Computed values

Q: What does rev-vdW-DF2//r²SCAN+rVV10 give for the etch step (*Ge)(*GeH)2Ge(OH) + H2O(g) → (*GeH)2Ge(OH)2 + *GeH (H2O breaking the Ge-Ge back bond) on H-terminated Ge(110) (one H per surface Ge atom) (1.36 nm² cell) (remark: r2SCAN+rVV10 missed its lab check on barriers; a higher saddle may lie on the way; the saddle covers only part of the step)?
A: The activation barrier (from the adsorbed state) is 1.35 eV, the transition-state energy (relative to the separated reactants) is 1.00 eV and the reverse barrier is 0.69 eV.

Q: What does HSE06-D3(BJ)//r²SCAN+rVV10 give for the reaction O-Ni(iPr-amd)* + H2S → O-Ni(SH)* + HiPr-amd (co-reactant's ligand exchange; following O-H* + Ni(iPr-amd)2 → O-Ni(iPr-amd)* + HiPr-amd; the grafted Ni is bonded to one O and one OH of the surface; iPr-amd = N,N'-diisopropylacetamidinato) on SiO2(101) surface (α-cristobalite) bearing 4.9 OH/nm² as single silanols (1.63 nm² cell) (remark: r2SCAN+rVV10 missed its lab check on barriers; a lower path may exist; a spin crossing wasn't calculated; the reference surface isn't in its lowest form; the reference surface relaxed to a lower form)?
A: The activation barrier (from the adsorbed state) is 0.79 eV, the transition-state energy (relative to the separated reactants) is 0.25 eV, the reverse barrier (from the adsorbed products) is 1.06 eV and the overall barrier (largest rise from any state to a later one, desorption included) is 0.96 eV.

Q: What does HSE06-D3(BJ)//r²SCAN+rVV10 with a CCSD(T) cluster correction give for the etch step (*Si)2(*SiH)Si• + BCl3(g) → (*Si)2(*SiH)SiCl + BCl2(g) (the dangling bond taking Cl from BCl3) on (2×1) Si(100) with one hydrogen atom chemisorbed on each atom of the surface dimers (1.18 nm² cell) (remark: this method missed its lab check on barriers; semilocal DFT tends to lower or remove radicals' barriers)?
A: The activation barrier (from the adsorbed state) is 1.17 eV, the transition-state energy (relative to the separated reactants) is 0.75 eV, the reverse barrier (from the adsorbed products) is 0.13 eV and the overall barrier (largest rise from any state to a later one, desorption included) is 1.26 eV.

Q: What does RPBE//r²SCAN+rVV10 give for the etch step (*N)2(*NH)SiF + HF(g) + H2O(g) → (*N)2SiF2···*NH2 + H2O(g) (HF adding across the Si-N back bond (to *NH), with H2O as the proton's relay; biaxially strained by -4%) on β-Si3N4(0001) with NH2 and NH coverages of 6.0 and 6.0 nm⁻² (1.38 nm² cell) (remark: r2SCAN+rVV10 missed its lab check on barriers; other bonds change too)?
A: The activation barrier (from the adsorbed state) is 1.60 eV, the transition-state energy (relative to the separated reactants) is 0.99 eV, the reverse barrier (from an intermediate) is 0.92 eV and the overall barrier (largest rise from any state to a later one, desorption included) is 1.60 eV.

Task: estimate the RPBE//r²SCAN+rVV10 result for the ligand transfer F* + Al(CH3)3 → CH3* + AlF(CH3)2, which hands CH3 to a top Al atom (originally bonded to 3 O and 3 F; already with 2 CH3 in place of as many F) on fluorinated α-phase Al2O3(0001) with 15.3 F per square nanometre (1.37 nm² cell) (remark: r2SCAN+rVV10 missed its lab check on barriers; a lower path may exist; a surface atom is also pulled from its site; other bonds change too; the saddle may be that of another motion).
Answer: activation barrier (from the adsorbed state) 0.66 eV, transition-state energy (relative to the separated reactants) 0.92 eV, reverse barrier (from an intermediate) 1.03 eV and overall barrier (largest rise from any state to a later one, desorption included) 0.92 eV